Calculated properties

Ag4Hg2Sn2SeS3Te4 [Cm], at 2 GPa
functional: HSE
computed band gap: 0.80 eV

K₂SiBr₆ [I4/m]
functional: HSE
formation energy: -1.30 eV/atom

PtGeNiSi3 [Pm]
functional: SevenNet-0 (machine-learned potential)
volume: 15.7 Å³/atom

Ag7Cu [Fm-3m]
functional: DFT-LDA
density of states within about 0.2 eV of the Fermi level: 0.275 states/eV per atom
shear modulus (Hill average): 46.86 GPa
Young's modulus (Hill average): 126.8 GPa
elastic constant C11: 173.7 GPa
elastic constant C12: 129.2 GPa
elastic constant C44: 76.78 GPa